Simulation summary

| Compound | System | Functional | Result |
|---|---|---|---|
| pair of neutral Cu and Bi atoms in vacuum | energetically lowest electronic state obtained | scalar-relativistic r²SCAN | ε_HOMO(R = 1.4 Å) -5.22 eV; ε_HOMO(R = 1.5 Å) -5.46 eV; ε_HOMO(R = 1.6 Å) -5.50 eV; ε_HOMO(R = 1.8 Å) -5.25 eV; ε_HOMO(R = 2 Å) -5.11 eV; ε_HOMO(R = 2.2 Å) -5.05 eV |
| pair of neutral Cr and I atoms in vacuum | energetically lowest electronic state obtained | scalar-relativistic r²SCAN | ε_HOMO(R = 0.3 Å) -6.33 eV; ε_HOMO(R = 0.35 Å) -4.54 eV; ε_HOMO(R = 0.4 Å) -3.05 eV; ε_HOMO(R = 0.45 Å) -6.38 eV; ε_HOMO(R = 0.5 Å) -5.55 eV; ε_HOMO(R = 0.6 Å) -4.87 eV |
| pair of neutral S and Pt atoms in vacuum | energetically lowest electronic state obtained | scalar-relativistic r²SCAN | ε_HOMO(R = 0.7 Å) -7.37 eV; ε_HOMO(R = 0.8 Å) -6.13 eV; ε_HOMO(R = 0.9 Å) -5.54 eV; ε_HOMO(R = 1 Å) -5.10 eV; ε_HOMO(R = 1.1 Å) -5.86 eV; ε_HOMO(R = 1.2 Å) -5.55 eV |
| pair of neutral N and Mg atoms in vacuum | energetically lowest electronic state obtained | scalar-relativistic r²SCAN | ε_HOMO(R = 0.7 Å) -5.11 eV; ε_HOMO(R = 0.8 Å) -5.03 eV; ε_HOMO(R = 0.9 Å) -4.99 eV; ε_HOMO(R = 1 Å) -4.98 eV; ε_HOMO(R = 1.1 Å) -5.12 eV; ε_HOMO(R = 1.2 Å) -5.42 eV |